## α-cristobalite SiO2(101) with 4.9 single silanols per nm², band of the torsion of OH bonded to Si (one mode per cell) at the reacting site after the step O-SiMe3* + ZrCp(NMe2)3 → O-Zr(C5H5)(NMe2)2* + SiMe3(NMe2) (earlier: SiMe3(NMe2) binds at O-H and loses NMe2 as HNMe2), 1.6 nm² cell
r2SCAN+rVV10 results
remark: the product may have lower forms
proportion of the band due to the named motion: 69 %

## β-Si3N4(0001) functionalized with NH2 at 6.0/nm² and NH at 6.0/nm², band of the rock of CH3 bonded to Si (mixed with the bend of NH bonded to two Si; the 3rd highest in wavenumber of 3 such; one mode per cell) at the reacting site after the step N-H* + SiMe3Cl → N-SiMe3* + HCl, A_cell = 1.5 nm²
r2SCAN+rVV10 results
remark: the product may have lower forms; less sure, as it couples to atoms that were held
proportion of the band due to the named motion: 77 %